DFT results

amorphous InGaZnO$_4$ generated with a cooling rate of 3 K/ps, O atom (bonded to 2 Ga and 1 Zn; 2.89 Å from the defect) at an O vacancy (charge +2; the missing O was bonded to 1 In and 1 Ga; nearest metals In at 2.3 Å, Zn at 2.9 Å, Ga at 3.1 Å, In at 3.2 Å and In at 3.3 Å) by r²SCAN (remark: such values missed their lab check; a learned potential made the glass; includes a lasting rearrangement of the glass) => electric quadrupole coupling constant C_Q of the O-17 nucleus 5.21 MHz, electric field gradient asymmetry parameter 0.32
amorphous indium zinc oxide with an atomic In:Zn ratio of 1:2, O atom (bonded to 1 In and 2 Zn; to 2 In and 2 Zn without the defect; 2.77 Å from the defect) at an O vacancy holding two H (charge +2; as one H on metal and a hydroxyl; the missing O was bonded to 1 In and 3 Zn; nearest metals Zn at 1.9 Å, Zn at 2.0 Å, In at 2.2 Å, Zn at 2.2 Å and Zn at 2.8 Å) by r²SCAN (remark: such values missed their lab check; a learned potential made the glass) => electric quadrupole coupling constant C_Q of the O-17 nucleus 4.81 MHz, electric field gradient asymmetry parameter 0.75
amorphous Ga-Zn oxide (Ga:Zn = 1:5), O atom (neighbours Ga at 1.84 Å (which has 4 O), Ga at 1.88 Å (4 O), Ga at 1.97 Å (3 O); 3.52 Å from the defect) at an O vacancy (charge 0; the missing O was bonded to 1 Ga and 3 Zn; nearest metals Ga at 1.6 Å, Zn at 1.7 Å, Zn at 2.6 Å, Zn at 2.8 Å and Ga at 3.2 Å) by LAK on r2SCAN geometries (remark: such values missed their lab check; a learned potential made the glass) => electric quadrupole coupling constant C_Q of the O-17 nucleus 4.34 MHz, electric field gradient asymmetry parameter 0.32
amorphous InGaZnO_x (In/Ga/Zn molar ratio 2/1/1), O atom (bonded to 1 In, 1 Ga and 1 Zn; 3.88 Å from the defect) at an O vacancy (charge +2; the missing O was bonded to 1 In, 2 Ga and 1 Zn; nearest metals In at 1.9 Å, Ga at 2.2 Å, Zn at 2.2 Å, Ga at 2.3 Å and Zn at 2.9 Å) by LAK on r2SCAN geometries (remark: such values missed their lab check; a learned potential made the glass) => electric quadrupole coupling constant C_Q of the O-17 nucleus 4.31 MHz
amorphous In-Ga oxide (In:Ga = 1:2), O atom (bonded to 2 In and 2 Ga; to 1 In and 2 Ga without the defect; 3.24 Å from the defect) at an O vacancy (charge 0; the missing O was bonded to 2 In and 1 Ga; nearest metals Ga at 1.6 Å, In at 1.7 Å, In at 2.7 Å, In at 2.9 Å and Ga at 3.4 Å) by HSE06 on r2SCAN geometries (remark: such values missed their lab check; a learned potential made the glass; the sign means little, as η is near 1) => electric quadrupole coupling constant C_Q of the O-17 nucleus -3.12 MHz
amorphous In-Ga-Zn oxide (In:Ga:Zn = 1:1:4), O atom (bonded to 1 Ga and 2 Zn; 2.95 Å from the defect) at an O vacancy holding one H (charge +1; as H on metal; the missing O was bonded to 2 Ga and 2 Zn; nearest metals Ga at 1.8 Å, Ga at 1.9 Å, Zn at 2.5 Å, Zn at 2.7 Å and Zn at 3.3 Å) by LAK on r2SCAN geometries (remark: such values missed their lab check; a learned potential made the glass; includes a lasting rearrangement of the glass; the sign means little, as η is near 1) => electric quadrupole coupling constant C_Q of the O-17 nucleus 3.82 MHz
amorphous InGaZnO_x (In/Ga/Zn molar ratio 1/4/1), O atom (bonded to 1 In, 2 Ga and 1 Zn; 3.81 Å from the defect) at interstitial H (charge -1; as a hydroxyl; nearest metals Ga at 2.3 Å, Ga at 2.4 Å, Ga at 2.6 Å, Ga at 2.7 Å and Ga at 2.8 Å) by LAK on r2SCAN geometries (remark: such values missed their lab check; a learned potential made the glass; metals trap two of the electrons, and in HSE06 such forms are almost never as stable as charge +1; includes a lasting rearrangement of the glass) => electric quadrupole coupling constant C_Q of the O-17 nucleus 3.09 MHz
amorphous In-Ga-Zn oxide (In:Ga:Zn = 1:3:6), O atom (bonded to 1 In, 1 Ga and 1 Zn at 1.80 to 2.20 Å), defect-free, quenched sample 8 by r²SCAN (remark: such values missed their lab check; a learned potential made the glass) => electric quadrupole coupling constant C_Q of the O-17 nucleus 3.27 MHz, electric field gradient asymmetry parameter 0.75
amorphous In-Ga-Zn oxide (In:Ga:Zn = 1:2:1), O atom (bonded to 2 Ga and 1 Zn; 2.71 Å from the defect) at interstitial H (charge -1; as H on metal; nearest metals Ga at 1.6 Å, Zn at 2.6 Å, Ga at 2.8 Å, Zn at 2.9 Å and In at 3.0 Å) by HSE06 on r2SCAN geometries (remark: such values missed their lab check; a learned potential made the glass; usually not the lowest form at this charge; includes a lasting rearrangement of the glass) => electric quadrupole coupling constant C_Q of the O-17 nucleus 4.99 MHz
amorphous gallium zinc oxide with an atomic Ga:Zn ratio of 1:2, O atom (bonded to 1 Ga and 3 Zn; 3.93 Å from the defect) at an O vacancy with one H 2.8 Å away (charge -1; as H on metal; the missing O was bonded to 3 Ga; the metals nearest to the vacant site are Ga at 1.5 Å, Ga at 1.6 Å, Ga at 2.5 Å, Zn at 3.3 Å and Zn at 3.7 Å) by r²SCAN (remark: such values missed their lab check; a learned potential made the glass; metals trap two of the electrons, and in HSE06 such forms are almost never as stable as charge +1) => electric quadrupole coupling constant C_Q of the O-17 nucleus -2.41 MHz, electric field gradient asymmetry parameter 0.56
amorphous indium gallium oxide with an atomic In:Ga ratio of 1:5, O atom (bonded to 1 In and 3 Ga at 1.84 to 2.25 Å), defect-free, quenched sample 4 by HSE06 on r2SCAN geometries (remark: such values missed their lab check; a learned potential made the glass) => electric quadrupole coupling constant C_Q of the O-17 nucleus 2.19 MHz
amorphous gallium zinc oxide with an atomic Ga:Zn ratio of 2:1, O atom (bonded to 2 Ga and 1 Zn; 2.51 Å from the defect) at an O vacancy holding one H (charge -1; as H on metal; the missing O was bonded to 3 Ga; nearest metals Ga at 1.6 Å, Ga at 1.7 Å, Ga at 2.2 Å, Zn at 3.3 Å and Ga at 3.5 Å) by HSE06 on r2SCAN geometries (remark: such values missed their lab check; a learned potential made the glass; metals trap two of the electrons; the sign means little, as η is near 1) => electric quadrupole coupling constant C_Q of the O-17 nucleus 5.36 MHz
amorphous In-Zn oxide (In:Zn = 1:3), O atom (bonded to 2 In and 2 Zn at 2.02 to 2.24 Å), defect-free, quenched sample 6 by r²SCAN (remark: such values missed their lab check; a learned potential made the glass) => electric quadrupole coupling constant C_Q of the O-17 nucleus 1.96 MHz, electric field gradient asymmetry parameter 0.72
amorphous In-Ga oxide (In:Ga = 3:1), O atom (bonded to 4 In; 3.89 Å from the defect) at an O vacancy with one H 3.2 Å away (charge -1; as H on metal; the missing O was bonded to 4 In; the metals nearest to the vacant site are In at 1.8 Å, In at 1.8 Å, In at 2.4 Å, In at 3.8 Å and In at 3.8 Å) by r²SCAN (remark: such values missed their lab check; a learned potential made the glass; metals trap two of the electrons, and in HSE06 such forms are almost never as stable as charge +1; the sign means little, as η is near 1) => electric quadrupole coupling constant C_Q of the O-17 nucleus 2.17 MHz, electric field gradient asymmetry parameter 0.90
amorphous indium zinc oxide with an atomic In:Zn ratio of 2:1, O atom (bonded to 3 In and 1 Zn; 2.47 Å from the defect) at an O vacancy with one H 3.3 Å away (charge -1; as H on metal; the missing O was bonded to 3 In and 1 Zn; the metals nearest to the vacant site are In at 1.8 Å, In at 1.9 Å, In at 2.0 Å, In at 3.4 Å and In at 3.5 Å) by r²SCAN (remark: such values missed their lab check; a learned potential made the glass; metals trap two of the electrons, and in HSE06 such forms are almost never as stable as charge +1) => electric quadrupole coupling constant C_Q of the O-17 nucleus 3.50 MHz, electric field gradient asymmetry parameter 0.77
amorphous In-Ga-Zn oxide (In:Ga:Zn = 1:3:2), O atom (bonded to 1 In, 1 Ga and 1 Zn; 2.83 Å from the defect) at an O vacancy with one H 3.8 Å away (charge -1; as H on metal; the missing O was bonded to 3 Ga; the metals nearest to the vacant site are Ga at 1.4 Å, In at 2.1 Å, Zn at 2.4 Å, Ga at 3.3 Å and Ga at 3.4 Å) by LAK on r2SCAN geometries (remark: such values missed their lab check; a learned potential made the glass; metals trap two of the electrons, and in HSE06 such forms are almost never as stable as charge +1) => electric quadrupole coupling constant C_Q of the O-17 nucleus 4.56 MHz